First-principles data

DFT-r2SCAN gives Cu2BeGeSe4 (I-4, no. 82) a formation energy of -0.46 eV/atom.
DFT-r2SCAN predicts that the (130) face of CaY4Cu4Zn (P4/m, no. 83) has a surface energy of 1.10 J/m2.
r²SCAN+rVV10 predicts that the (201) surface of PtAg2 (C2/m) has a surface energy of 1.52 J/m2.
r²SCAN+rVV10 predicts that the (100) surface of MgHgTe2 (I-42d) has a surface energy of 0.37 J/m2.